a shorted capacitor of wurtzite GaN (0001) between RhAl(110) electrodes, 8 cation planes thick, CsCl-type RhAl strained to fit the film, abrupt single-domain model by r²SCAN+rVV10 (remark: not checked against measurements; the electrode is strained by up to 7.4%) => out-of-plane polarization in the film's middle as a share of the bulk's 101 %
a shorted capacitor of polar (Pca21) Hf0.5Zr0.5O2 (001) between Mo(110) electrodes, 8 cation planes thick, ordered alloy, bcc Mo strained to fit the film, abrupt single-domain model, polarization counted from cubic fluorite, with La in place of all the outermost cations and 1/2 O removed for each outermost cation at its top interface, polarized away from the top interface by r²SCAN+rVV10 (remark: not checked against measurements) => out-of-plane polarization in the film's middle as a share of the bulk's 88 %
shorted BaTiO3-based FeCAP (P4mm phase, (001) orientation) with Pt(001) electrodes, 17 cation planes thick, ending in BaO, at -1% biaxial strain, fcc Pt strained to fit the film, abrupt single-domain model by r²SCAN+rVV10 (remark: not checked against measurements) => out-of-plane polarization in the film's middle as a share of the bulk's 109 %
shorted FeCAP made of (001)-oriented Pca21 Hf0.5Zr0.5O2 and (111)-oriented, hafnium-terminated HfN electrodes, 8 cation planes thick, ordered alloy, rock-salt HfN strained to fit the film, abrupt single-domain model, polarization counted from cubic fluorite by r²SCAN+rVV10 (remark: not checked against measurements; the electrode is strained by up to 5.3%; the film became distorted at an interface) => out-of-plane polarization in the film's middle as a share of the bulk's 91 %
shorted PbTiO3-based FeCAP (P4mm phase, (001) orientation) with Pt(001) electrodes, 17 cation planes thick, ending in PbO, at -3% biaxial strain, fcc Pt strained to fit the film, abrupt single-domain model by r²SCAN+rVV10 (remark: not checked against measurements) => out-of-plane polarization in the film's middle as a share of the bulk's 96 %
a shorted capacitor of wurtzite AlN (0001) between MoSi2(110) electrodes, 8 cation planes thick, tetragonal MoSi2 strained to fit the film, abrupt single-domain model by r²SCAN+rVV10 (remark: not checked against measurements; an electrode reconstructed) => out-of-plane polarization in the film's middle as a share of the bulk's 100 %
shorted BaTiO3-based FeCAP (P4mm phase, (001) orientation) with Cr(001) electrodes, 17 cation planes thick, ending in TiO2, bcc Cr strained to fit the film, abrupt single-domain model by r²SCAN+rVV10 (remark: not checked against measurements; carriers spilled into the film in r2SCAN+rVV10, so barriers and fields reflect a pinned band edge, not the interface) => out-of-plane polarization in the film's middle as a share of the bulk's 72 %
(0001)-oriented wurtzite Al0.67Sc0.33N between shorted (110)-oriented molybdenum electrodes, 6 cation planes thick, ordered alloy with zigzag chains of the rarer cation, bcc Mo strained to fit the film, abrupt single-domain model by r²SCAN+rVV10 (remark: not checked against measurements; the film is so thin that its interfaces distort its middle) => out-of-plane polarization in the film's middle as a share of the bulk's 103 %
(001)-oriented polar orthorhombic Hf0.5Zr0.5O2 (space group Pca2_1) between short-circuited (110)-oriented tungsten electrodes, 8 cation planes thick, ordered alloy, bcc W strained to fit the film, abrupt single-domain model, polarization counted from cubic fluorite, with 1/6 O removed for each outermost cation at its top interface, polarized toward the top interface by r²SCAN+rVV10 (remark: not checked against measurements) => out-of-plane polarization in the film's middle as a share of the bulk's 105 %
shorted thin-film capacitor of wurtzite-structured AlN(0001) with Al-terminated CoAl(001) as top and bottom electrodes, 8 cation planes thick, CsCl-type CoAl strained to fit the film, abrupt single-domain model by r²SCAN+rVV10 (remark: not checked against measurements) => out-of-plane polarization in the film's middle as a share of the bulk's 102 %
tetragonal BaTiO3(001) film (space group P4mm) between two short-circuited RuO2-terminated SrRuO3(001) electrodes, 17 cation planes thick, ending in BaO, cubic perovskite SrRuO3 strained to fit the film, abrupt single-domain model, with Pb in place of all the outermost cations at its top interface, polarized away from the top interface by r²SCAN+rVV10 (remark: not checked against measurements; a band edge is near the Fermi level in r2SCAN+rVV10, so carriers may spill into the film) => out-of-plane polarization in the film's middle as a share of the bulk's 72 %
a shorted capacitor of wurtzite Al0.67Sc0.33N (0001) on Pt(111) and under Ti-ended TiN(111), 8 cation planes thick, ordered alloy with zigzag chains of the rarer cation, fcc Pt and rock-salt TiN strained to fit the film, abrupt single-domain model, polarized away from the top interface by r²SCAN+rVV10 (remark: not checked against measurements; the top electrode is strained by up to 5.6%) => out-of-plane polarization in the film's middle as a share of the bulk's 107 %
shorted BaTiO3-based FeCAP (P4mm phase, (001) orientation) with Pd(001) electrodes, 16 cation planes thick, ending in TiO2 below and BaO above, fcc Pd strained to fit the film, abrupt single-domain model, polarized toward the top interface by r²SCAN+rVV10 (remark: not checked against measurements) => out-of-plane polarization in the film's middle as a share of the bulk's 103 %
(111)-oriented polar orthorhombic Hf0.5Zr0.5O2 (space group Pca2_1) between short-circuited (0001)-oriented ruthenium electrodes, 6 cation planes thick, ordered alloy, hcp Ru strained to fit the film, abrupt single-domain model, polarization counted from cubic fluorite, with W in place of all the outermost cations and 1 O added for each outermost cation at its top interface, polarized toward the top interface by r²SCAN+rVV10 (remark: not checked against measurements; the film became distorted at an interface) => out-of-plane polarization in the film's middle as a share of the bulk's 82 %
(001)-oriented polar orthorhombic HfO2 (space group Pca2_1) between short-circuited (111)-oriented aluminum electrodes, 8 cation planes thick, fcc Al strained to fit the film, abrupt single-domain model, polarization counted from cubic fluorite by r²SCAN+rVV10 (remark: not checked against measurements; the electrode is strained by up to 7.3%) => out-of-plane polarization in the film's middle as a share of the bulk's 103 %
(0001)-oriented wurtzite Al0.67Sc0.33N between shorted (001)-oriented vanadium electrodes, 8 cation planes thick, ordered alloy with zigzag chains of the rarer cation, bcc V strained to fit the film, single domain by r²SCAN+rVV10 (remark: not checked against measurements; the electrode is strained by up to 5.4%; an interface reacted; a band edge is near the Fermi level in r2SCAN+rVV10, so carriers may spill into the film) => out-of-plane polarization in the film's middle as a share of the bulk's 96 %
(0001) slab of AlN in the wurtzite structure between the SrO faces of shorted SrVO3(001) electrodes, 8 cation planes thick, cubic perovskite SrVO3 strained to fit the film, single domain by r²SCAN+rVV10 (remark: not checked against measurements; an electrode reconstructed; an interface reacted; a band edge is near the Fermi level in r2SCAN+rVV10, so carriers may spill into the film) => out-of-plane polarization in the film's middle as a share of the bulk's 88 %
short-circuited WSi2(001)/HfO2(001)/WSi2(001) capacitor with a ferroelectric Pca2_1 film and Si-terminated electrodes, 8 cation planes thick, tetragonal WSi2 strained to fit the film, abrupt single-domain model, polarization counted from cubic fluorite by r²SCAN+rVV10 (remark: not checked against measurements) => out-of-plane polarization in the film's middle as a share of the bulk's 114 %
shorted thin-film capacitor of wurtzite-structured Al0.67Sc0.33N(0001) with N-terminated VN(111) as top and bottom electrodes, 8 cation planes thick, ordered alloy with zigzag chains of the rarer cation, rock-salt VN strained to fit the film, abrupt single-domain model by r²SCAN+rVV10 (remark: not checked against measurements; an electrode reconstructed) => out-of-plane polarization in the film's middle as a share of the bulk's 98 %
(0001)-oriented wurtzite Al0.75Y0.25N between shorted (111)-oriented copper electrodes, 8 cation planes thick, ordered alloy with zigzag chains of the rarer cation, fcc Cu strained to fit the film, abrupt single-domain model by r²SCAN+rVV10 (remark: not checked against measurements) => out-of-plane polarization in the film's middle as a share of the bulk's 100 %
a shorted capacitor of wurtzite Al0.75Sc0.25N (0001) between N-ended ZrN(111) electrodes, 8 cation planes thick, ordered alloy with zigzag chains of the rarer cation, rock-salt ZrN strained to fit the film, single domain by r²SCAN+rVV10 (remark: not checked against measurements; an electrode reconstructed; an interface reacted) => out-of-plane polarization in the film's middle as a share of the bulk's 97 %
shorted thin-film capacitor of wurtzite-structured Al0.67Sc0.33N(0001) with Ti-terminated TiN(111) as top and bottom electrodes, 8 cation planes thick, ordered alloy with zigzag chains of the rarer cation, rock-salt TiN strained to fit the film, abrupt single-domain model, with 1 N added for each outermost cation at its top interface, polarized toward the top interface by r²SCAN+rVV10 (remark: not checked against measurements; the electrode is strained by up to 5.6%) => out-of-plane polarization in the film's middle as a share of the bulk's 107 %
a shorted capacitor of wurtzite Al0.75Y0.25N (0001) between Nb-ended NbN(111) electrodes, 8 cation planes thick, ordered alloy with zigzag chains of the rarer cation, rock-salt NbN strained to fit the film, abrupt single-domain model by r²SCAN+rVV10 (remark: not checked against measurements; the electrode is strained by up to 7.4%; an electrode reconstructed) => out-of-plane polarization in the film's middle as a share of the bulk's 100 %
shorted thin-film capacitor of wurtzite-structured AlN(0001) with Hf-terminated HfN(111) as top and bottom electrodes, 8 cation planes thick, rock-salt HfN strained to fit the film, abrupt single-domain model by r²SCAN+rVV10 (remark: not checked against measurements) => out-of-plane polarization in the film's middle as a share of the bulk's 103 %
shorted thin-film capacitor of wurtzite-structured AlN(0001) with O-terminated RuO2(100) as top and bottom electrodes, 8 cation planes thick, rutile RuO2 strained to fit the film, single domain by r²SCAN+rVV10 (remark: not checked against measurements; an electrode reconstructed; an interface reacted) => out-of-plane polarization in the film's middle as a share of the bulk's 97 %
shorted FeCAP made of (001)-oriented Pca21 Hf0.5Zr0.5O2 and (111)-oriented, tantalum-terminated TaN electrodes, 4 cation planes thick, ordered alloy, rock-salt TaN strained to fit the film, abrupt single-domain model, polarization counted from cubic fluorite by r²SCAN+rVV10 (remark: not checked against measurements; rough, as the film has no bulk-like middle; an electrode reconstructed) => out-of-plane polarization in the film's middle as a share of the bulk's 126 %
short-circuited RuAl/PbTiO3/RuAl (001) heterostructure with Ru-terminated RuAl and with PbTiO3 in the tetragonal P4mm phase, 17 cation planes thick, ending in TiO2, CsCl-type RuAl strained to fit the film, abrupt single-domain model by r²SCAN+rVV10 (remark: not checked against measurements; the electrode is strained by up to 8.0%; carriers spilled into the film in r2SCAN+rVV10, so barriers and fields reflect a pinned band edge, not the interface) => out-of-plane polarization in the film's middle as a share of the bulk's 85 %
shorted BaTiO3-based FeCAP (P4mm phase, (001) orientation) with Al(001) electrodes, 17 cation planes thick, ending in TiO2, fcc Al strained to fit the film, abrupt single-domain model by r²SCAN+rVV10 (remark: not checked against measurements; carriers spilled into the film in r2SCAN+rVV10, so barriers and fields reflect a pinned band edge, not the interface) => out-of-plane polarization in the film's middle as a share of the bulk's 86 %
shorted thin-film capacitor of wurtzite-structured AlN(0001) with C-terminated TaC(111) as top and bottom electrodes, 8 cation planes thick, rock-salt TaC strained to fit the film, abrupt single-domain model by r²SCAN+rVV10 (remark: not checked against measurements) => out-of-plane polarization in the film's middle as a share of the bulk's 103 %
short-circuited RhAl/PbTiO3/RhAl (001) heterostructure with Rh-terminated RhAl and with PbTiO3 in the tetragonal P4mm phase, 17 cation planes thick, ending in PbO, CsCl-type RhAl strained to fit the film, abrupt single-domain model by r²SCAN+rVV10 (remark: not checked against measurements; the electrode is strained by up to 7.8%) => out-of-plane polarization in the film's middle as a share of the bulk's 97 %
shorted thin-film capacitor of wurtzite-structured Al0.67Sc0.33N(0001) with N-terminated NbN(111) as top and bottom electrodes, 8 cation planes thick, ordered alloy with zigzag chains of the rarer cation, rock-salt NbN strained to fit the film, abrupt single-domain model by r²SCAN+rVV10 (remark: not checked against measurements; the electrode is strained by up to 5.0%; an electrode reconstructed) => out-of-plane polarization in the film's middle as a share of the bulk's 100 %
MFM capacitor at 0 V (ferroelectric: Pca21 Hf0.5Zr0.5O2 (001), both electrodes: Ta (001)), 8 cation planes thick, ordered alloy, bcc Ta strained to fit the film, abrupt single-domain model, polarization counted from cubic fluorite by r²SCAN+rVV10 (remark: not checked against measurements) => out-of-plane polarization in the film's middle as a share of the bulk's 95 %